Cd$_2$ZnO$_3$ (space group Imm2), Zn-site vacancy, in the growth that favours it most
functional: r²SCAN with HSE06 band edges
remark: further charges may be stable
formation energy (E$_F$ = E$_g$/2): 4.27 eV

K$_6$NbAs$_3$O (space group P2$_1$3), neutral As-site vacancy, As-rich
functional: r²SCAN+rVV10
formation energy of the unrelaxed defect: 3.94 eV
ΔM$_{tot}$: 1 μ_B

Ba$_2$ZnBi$_2$(010) slab (space group Ibam), outermost layer Ba, subsurface Bi, from the bulk band edges
functional: HSE06 hybrid DFT
E$_{vac}$ − E$_{VBM}$: 3.02 eV

K$_3$NaTh$_2$O$_6$ (space group C2/c), native O interstitial
functional: r²SCAN with HSE06 band edges
remark: further charges may be stable
zero-phonon transition energy for hole capture by the q = -2 defect: 2.75 eV
Franck-Condon shift d$_{FC}$ for capture of a hole by a center of charge -2: 1.30 eV
peak emission energy E$_{em}$ for hole capture at charge -2 (if radiative): 1.45 eV
300 K emission peak width (FWHM) for capture of a VBM hole by the -2 charge state: 0.64 eV

clinoenstatite (MgSiO3) (space group P21/c)
functional: r2SCAN meta-GGA
Si–O nearest-neighbor distance: 1.59 Å
Mg–O nearest-neighbor distance: 1.99 Å

Hf$_3$SiO$_8$ (space group I$\bar{4}$2m), substitutional Cl impurity at the O site, site 8i at 0.2 0.2 0.42
functional: r²SCAN with HSE06 band edges
remark: further charges may be stable
unpaired electron count at charge +1: 0.00
unpaired electron count at charge 0: 1

ScTaO$_4$ (scandium orthotantalate) (space group Pnc2), (010) face, outermost layer O, subsurface O and ScTa
functional: r2SCAN meta-GGA
filled surface-state level above E$_v$: 0.28 eV
onset of empty surface states below the bulk CB edge: 0.14 eV
isotropic surface stress f (tensile positive): -3.0 N/m

ScMg3Au2 (space group Pmc21), (001) surface, ending in Mg over Au
functional: r2SCAN meta-GGA
work function: 3.65 eV

Nb$_3$Se$_4$ (space group P6$_3$/m), neutral Se-site vacancy, site 2c at 1/3 2/3 0.25, Se-rich
functional: r2SCAN meta-GGA
E$_{form}$: 3.44 eV

SrTeO3 (space group P21/c), (001) surface, ending in O over Sr, from the bulk band edges
functional: r2SCAN meta-GGA
electron affinity χ: 1.21 eV

MgAuGa(10$\bar{1}$0) slab (space group P$\bar{6}$2m), outermost layer Mg, subsurface Au
functional: r2SCAN meta-GGA
surface formation energy: 1.07 J m-2

ZrSiO4 (space group I41/amd), F on O's site next to N on O's site
functional: HSE06 hybrid DFT
total magnetic moment in charge state +2: 0 μ_B
total magnetic moment in charge state +1: 1 μ_B
total magnetic moment in charge state 0: 0 μ_B

SnTaO$_3$ (space group C2), substitutional N impurity at the O site, site 4c at 0.14 0.03 0.33, in the growth that favours it most
functional: r²SCAN with HSE06 band edges
ΔE$_f$(q = +1) with the Fermi energy at the VBM: 1.02 eV
ΔE$_f$(q = 0) with the Fermi energy at the VBM: 1.08 eV

Fe$_3$AlC(11$\bar{2}$0) slab (space group R$\bar{3}$m), outermost layer 2 Fe, subsurface FeAlC and, on the other side, outermost layer FeAlC, subsurface 2 Fe
functional: r2SCAN meta-GGA
mean E$_{surf}$: 2.43 J m-2
average of the principal surface stresses (mean of both faces, tension positive): 1.2 N/m

BaPt2S3 (space group P41212), V on Pt's site, in the growth that favours it most
functional: r²SCAN with HSE06 band edges
remark: further charges may be stable
ΔE$_f$(q = +3) with the Fermi energy at the VBM: 0.91 eV
ΔE$_f$(q = +2) with the Fermi energy at the VBM: 0.65 eV
ΔE$_f$(q = +1) with the Fermi energy at the VBM: 0.92 eV
ΔE$_f$(q = 0) with the Fermi energy at the VBM: 1.59 eV
ΔE$_f$(q = -1) with the Fermi energy at the VBM: 3.43 eV

monoclinic Y2O3 (space group C2/m), F on O's site, site 4i at 0.03 0 0.66, in the growth that favours it most
functional: r²SCAN with HSE06 band edges
formation energy (E$_F$ = E$_g$/2): -1.34 eV